Computed values

hexagonal Y5Ge3O in P63/mcm | r2SCAN meta-GGA | K_0 90 GPa
monoclinic rubidium strontium cerium oxide (Rb2SrCeO4) in P2/m | r2SCAN meta-GGA | second-order elastic constant C46 1.4 GPa
BaPbSnCl6 in P42nm | r2SCAN+rVV10 | theoretical energy band gap 3.36 eV
CaYCuTe2Se in Cmcm | r2SCAN+rVV10 shifted to the HSE06 gap | theoretical absorption onset energy minus bandgap 0.61 eV | energy at which direct absorption first reaches 10 per micrometre 2.88 eV | 589 nm absorption coefficient due to k-conserving transitions 3.1 per μm | η_max of an ideal 0.5 μm thick solar cell (direct transitions only) 15.8 %
tetragonal strontium palladium gallium germanide (Sr2Pd4GaGe3) in P-4m2 | r2SCAN meta-GGA | CIE L* 86 | a* (CIELAB colour) -3 | colour coordinate b* 15 | CIELAB chroma 16
trigonal BaLiSbCl6 in P312 | r2SCAN+rVV10 shifted to the HSE06 gap | energy at which direct absorption first reaches 1 per micrometre 4.18 eV | theoretical absorption onset energy minus bandgap 0.05 eV | energy at which direct absorption first reaches 10 per micrometre 4.34 eV | 589 nm absorption coefficient due to k-conserving transitions 0.00 per μm | η_max of an ideal 0.5 μm thick solar cell (direct transitions only) 0.0 %
rhombohedral Mg-In-Sn compound MgIn12Sn6 in R-3 | r2SCAN meta-GGA | average Bader charge of Mg 1.49 e | average Bader charge of In 0.04 e | average Bader charge of Sn -0.32 e
monoclinic AlCsP2Se7 in C2 | r2SCAN+rVV10 shifted to the HSE06 gap | theoretical absorption onset energy minus bandgap 0.06 eV | energy at which direct absorption first reaches 10 per micrometre 2.86 eV | 589 nm absorption coefficient due to k-conserving transitions 0.00 per μm | η_max of an ideal 0.5 μm thick solar cell (direct transitions only) 11.8 %
tetragonal Mg-V-Pt compound Mg4VPt5 in P4/mmm | r2SCAN meta-GGA | ρλ figure of merit along the worst transport axis 28.5 ×10⁻¹⁶ Ω m²
Ba3BiAs in P21/c | r2SCAN+rVV10 | second-order elastic constant C46 2.3 GPa
rhombohedral Sc-Cu-Au-Al compound Sc4Cu2AuAl in R-3m | r2SCAN meta-GGA | unscreened Drude plasma energy 3.69 eV | minimum unscreened ħω_p over polarizations 3.24 eV | lowest volume plasmon energy E_p 13.24 eV | Q_LSP (−ε′/ε″) at 633 nm 0.02 | solar absorptance at zero transmittance 46 % | T_lum (film thickness 10 nm) 35 %
monoclinic barium platinum phosphide (Ba3PtP) in P21/c | r2SCAN+rVV10 | density of states at the Fermi level 0.41 per eV per atom